Computed values

r2SCAN meta-GGA gives oxygen vacancy near the a-SiO<sub>2</sub>/a-InGaZnO<sub>4</sub> interface (1.3 Å into the a-InGaZnO<sub>4</sub> from interface 1) (remark: one site in one model; one charge is only metastable; the glass itself may hold the carrier; a lower structure may be missing; the same calculation in HSE06 missed its lab check) a thermodynamic charge-state transition energy (+2/0) measured from the valence band top of amorphous InGaZnO<sub>4</sub> of 1.86 eV.